Computed values

r2SCAN+rVV10 run on Y2Au2Bi (P4/mbm) finished: volume-specific absorption cross-section σ_abs/V of a small sphere in H₂O (400–700 nm) = 18 μm²/μm³, volume-specific absorption cross-section σ_abs/V of a small sphere in H₂O (700–1350 nm) = 4.3 μm²/μm³
r²SCAN run on Y3Pt3In2Sn (Amm2) finished: volume-specific absorption cross-section σ_abs/V of a small sphere in H₂O (400–700 nm) = 14 μm²/μm³, volume-specific absorption cross-section σ_abs/V of a small sphere in H₂O (700–1350 nm) = 6.0 μm²/μm³
r²SCAN run on La3Hf2N6 (I4/mmm) finished: volume-specific absorption cross-section σ_abs/V of a small sphere in H₂O (400–700 nm) = 4.5 μm²/μm³, volume-specific absorption cross-section σ_abs/V of a small sphere in H₂O (700–1350 nm) = 4.2 μm²/μm³
r²SCAN run on Sr2Rh3Ir2B4 (Fmmm) finished: volume-specific absorption cross-section σ_abs/V of a small sphere in H₂O (400–700 nm) = 17 μm²/μm³, volume-specific absorption cross-section σ_abs/V of a small sphere in H₂O (700–1350 nm) = 5.4 μm²/μm³
r²SCAN run on NiRhSn4 (I4/mcm) finished: volume-specific absorption cross-section σ_abs/V of a small sphere in H₂O (400–700 nm) = 12 μm²/μm³, volume-specific absorption cross-section σ_abs/V of a small sphere in H₂O (700–1350 nm) = 4.4 μm²/μm³
r²SCAN run on ordered LaIn1.5Ga0.5 (Pmm2) finished: volume-specific absorption cross-section σ_abs/V of a small sphere in H₂O (400–700 nm) = 15 μm²/μm³, volume-specific absorption cross-section σ_abs/V of a small sphere in H₂O (700–1350 nm) = 5.0 μm²/μm³
r²SCAN run on AgBi2IrO6 (R3) finished: volume-specific absorption cross-section σ_abs/V of a small sphere in H₂O (400–700 nm) = 11 μm²/μm³, volume-specific absorption cross-section σ_abs/V of a small sphere in H₂O (700–1350 nm) = 16 μm²/μm³
r²SCAN run on Pd6AuSb2 (C2/m) finished: volume-specific absorption cross-section σ_abs/V of a small sphere in H₂O (400–700 nm) = 21 μm²/μm³, volume-specific absorption cross-section σ_abs/V of a small sphere in H₂O (700–1350 nm) = 5.5 μm²/μm³
r²SCAN run on BaCaMg10 (Pmmm) finished: volume-specific absorption cross-section σ_abs/V of a small sphere in H₂O (400–700 nm) = 15 μm²/μm³, volume-specific absorption cross-section σ_abs/V of a small sphere in H₂O (700–1350 nm) = 3.7 μm²/μm³
r²SCAN run on La6Ru2Zn (C2/m) finished: volume-specific absorption cross-section σ_abs/V of a small sphere in H₂O (400–700 nm) = 15 μm²/μm³, volume-specific absorption cross-section σ_abs/V of a small sphere in H₂O (700–1350 nm) = 4.9 μm²/μm³
r²SCAN run on Mg3RhIr2Ga3 (P-62m) finished: volume-specific absorption cross-section σ_abs/V of a small sphere in H₂O (400–700 nm) = 18 μm²/μm³, volume-specific absorption cross-section σ_abs/V of a small sphere in H₂O (700–1350 nm) = 4.5 μm²/μm³
r²SCAN run on Sr2Al2Ge3 (C2/m) finished: volume-specific absorption cross-section σ_abs/V of a small sphere in H₂O (400–700 nm) = 9.3 μm²/μm³, volume-specific absorption cross-section σ_abs/V of a small sphere in H₂O (700–1350 nm) = 4.4 μm²/μm³
r2SCAN+rVV10 run on BaSrZn2Bi4 (I4mm) finished: volume-specific absorption cross-section σ_abs/V of a small sphere in H₂O (400–700 nm) = 9.8 μm²/μm³, volume-specific absorption cross-section σ_abs/V of a small sphere in H₂O (700–1350 nm) = 9.3 μm²/μm³
r²SCAN run on Ba2Pd4Sn3 (Cmce) finished: volume-specific absorption cross-section σ_abs/V of a small sphere in H₂O (400–700 nm) = 24 μm²/μm³, volume-specific absorption cross-section σ_abs/V of a small sphere in H₂O (700–1350 nm) = 7.2 μm²/μm³
r²SCAN run on Cr6AlSi (Pm-3) finished: volume-specific absorption cross-section σ_abs/V of a small sphere in H₂O (400–700 nm) = 9.1 μm²/μm³, volume-specific absorption cross-section σ_abs/V of a small sphere in H₂O (700–1350 nm) = 3.4 μm²/μm³
r²SCAN run on MoMn2GeN (P4/mmm) finished: volume-specific absorption cross-section σ_abs/V of a small sphere in H₂O (400–700 nm) = 15 μm²/μm³, volume-specific absorption cross-section σ_abs/V of a small sphere in H₂O (700–1350 nm) = 5.1 μm²/μm³
r²SCAN run on RhPdCu3 (Cm) finished: volume-specific absorption cross-section σ_abs/V of a small sphere in H₂O (400–700 nm) = 16 μm²/μm³, volume-specific absorption cross-section σ_abs/V of a small sphere in H₂O (700–1350 nm) = 3.1 μm²/μm³
r²SCAN run on Y3InN2 (P6_3/mmc) finished: volume-specific absorption cross-section σ_abs/V of a small sphere in H₂O (400–700 nm) = 28 μm²/μm³, volume-specific absorption cross-section σ_abs/V of a small sphere in H₂O (700–1350 nm) = 7.6 μm²/μm³
r²SCAN run on CaMoB4 (P6/mmm) finished: volume-specific absorption cross-section σ_abs/V of a small sphere in H₂O (400–700 nm) = 14 μm²/μm³, volume-specific absorption cross-section σ_abs/V of a small sphere in H₂O (700–1350 nm) = 7.0 μm²/μm³
r²SCAN run on PdSnAs (P21/c) finished: volume-specific absorption cross-section σ_abs/V of a small sphere in H₂O (400–700 nm) = 10 μm²/μm³, volume-specific absorption cross-section σ_abs/V of a small sphere in H₂O (700–1350 nm) = 4.0 μm²/μm³
r²SCAN run on FePt5 (P-62m) finished: volume-specific absorption cross-section σ_abs/V of a small sphere in H₂O (400–700 nm) = 13 μm²/μm³, volume-specific absorption cross-section σ_abs/V of a small sphere in H₂O (700–1350 nm) = 2.8 μm²/μm³
r²SCAN run on Pd9AuAl2 (P4/mmm) finished: volume-specific absorption cross-section σ_abs/V of a small sphere in H₂O (400–700 nm) = 19 μm²/μm³, volume-specific absorption cross-section σ_abs/V of a small sphere in H₂O (700–1350 nm) = 4.2 μm²/μm³
r2SCAN+rVV10 run on AmScSb (P4/nmm) finished: volume-specific absorption cross-section σ_abs/V of a small sphere in H₂O (400–700 nm) = 11 μm²/μm³, volume-specific absorption cross-section σ_abs/V of a small sphere in H₂O (700–1350 nm) = 7.4 μm²/μm³
r²SCAN run on Sc3Cu4Ge2Si2 (Immm) finished: volume-specific absorption cross-section σ_abs/V of a small sphere in H₂O (400–700 nm) = 11 μm²/μm³, volume-specific absorption cross-section σ_abs/V of a small sphere in H₂O (700–1350 nm) = 4.9 μm²/μm³
r²SCAN run on Ta2FeB2 (Cmmm) finished: volume-specific absorption cross-section σ_abs/V of a small sphere in H₂O (400–700 nm) = 13 μm²/μm³, volume-specific absorption cross-section σ_abs/V of a small sphere in H₂O (700–1350 nm) = 4.4 μm²/μm³
r²SCAN run on Sr2Ag2Sn3 (Cmcm) finished: volume-specific absorption cross-section σ_abs/V of a small sphere in H₂O (400–700 nm) = 13 μm²/μm³, volume-specific absorption cross-section σ_abs/V of a small sphere in H₂O (700–1350 nm) = 8.0 μm²/μm³
r²SCAN run on ordered ZrSb0.5As0.5 (P6_3/mmc) finished: volume-specific absorption cross-section σ_abs/V of a small sphere in H₂O (400–700 nm) = 14 μm²/μm³, volume-specific absorption cross-section σ_abs/V of a small sphere in H₂O (700–1350 nm) = 5.9 μm²/μm³
r²SCAN run on SrNi2Ge2 (I4/mmm) finished: volume-specific absorption cross-section σ_abs/V of a small sphere in H₂O (400–700 nm) = 22 μm²/μm³, volume-specific absorption cross-section σ_abs/V of a small sphere in H₂O (700–1350 nm) = 11 μm²/μm³
r²SCAN run on BaB2C2 (P4/mbm) finished: volume-specific absorption cross-section σ_abs/V of a small sphere in H₂O (400–700 nm) = 15 μm²/μm³, volume-specific absorption cross-section σ_abs/V of a small sphere in H₂O (700–1350 nm) = 6.1 μm²/μm³
r²SCAN run on Ti2CoNi9 (P4/mmm) finished: volume-specific absorption cross-section σ_abs/V of a small sphere in H₂O (400–700 nm) = 8.9 μm²/μm³, volume-specific absorption cross-section σ_abs/V of a small sphere in H₂O (700–1350 nm) = 2.3 μm²/μm³
r²SCAN run on Cu3Au2Zn8 (Cmmm) finished: volume-specific absorption cross-section σ_abs/V of a small sphere in H₂O (400–700 nm) = 16 μm²/μm³, volume-specific absorption cross-section σ_abs/V of a small sphere in H₂O (700–1350 nm) = 1.6 μm²/μm³
r²SCAN run on Pt2CuAl (P4/mmm) finished: volume-specific absorption cross-section σ_abs/V of a small sphere in H₂O (400–700 nm) = 15 μm²/μm³, volume-specific absorption cross-section σ_abs/V of a small sphere in H₂O (700–1350 nm) = 3.4 μm²/μm³